1. Cu diffusion along the Σ5 (210)[001] symmetric tilt grain boundary in fcc Rh: RPBE (remark: the same calculation in r2SCAN missed its lab check) activation energy including any defect formation (along [001]) 1.53 eV, activation energy including any defect formation (along [1-20]) 1.91 eV, activation energy in the easiest direction minus the bulk's -1.68 eV, activation energy in the easiest direction minus the bulk's, plus the segregation energy -1.87 eV